{"compound": "FrMo(SO4)2", "space_group": "P-3, trigonal", "method": "r²SCAN+U", "spin splitting between the valence band edges [eV]": 1.44, "spin splitting between the conduction band edges [eV]": 0.13}
{"compound": "Rb3Sc(BO3)2", "space_group": "P-3m1, trigonal", "method": "HSE", "theoretical bandgap energy [eV]": 4.27}
{"compound": "CaCuAs2", "space_group": "Pnma, orthorhombic", "method": "r²SCAN", "R at λ = 450 nm [%]": 40, "R at λ = 550 nm [%]": 33, "R at λ = 633 nm [%]": 31, "R at λ = 650 nm [%]": 31}
{"compound": "TlCaCl3", "space_group": "Cmcm, orthorhombic", "method": "r²SCAN+rVV10", "shortest Ca–Cl bond length [Å]": 2.70, "shortest Tl–Cl bond length [Å]": 3.14}
{"compound": "WNi2Rh", "space_group": "I-4m2, tetragonal", "method": "r²SCAN", "Fermi-level density of states [per eV per atom]": 0.63}
{"compound": "GaH2(BH4)", "space_group": "C2/c, monoclinic", "method": "r²SCAN+rVV10", "n-type DOS effective mass [m₀]": 0.82, "CB effective density of states at room temperature [per cm³]": 1.9e+19, "energy separation to the next conduction band [eV]": 0.15, "hole mass [m₀]": 1.5, "mdh* [m₀]": 2.4, "effective density of states for holes at room temperature [per cm³]": 9.1e+19}
{"compound": "La3FeC4", "space_group": "C2/m", "method": "r²SCAN", "La 5d orbital occupancy per atom": 2.0, "lanthanum 5d band centre (filled states only, Fermi level at zero) [eV]": -2.56, "La 4f orbital occupancy per atom": 0.2, "lanthanum 4f band centre (filled states only, Fermi level at zero) [eV]": -1.97, "Fe 3d orbital occupancy per atom": 6.8, "iron 3d band centre (filled states only, Fermi level at zero) [eV]": -1.90}
{"compound": "PuRuB4", "space_group": "Cmmm, orthorhombic", "method": "r²SCAN", "magnetic moment per atom [μB/atom]": 0.00}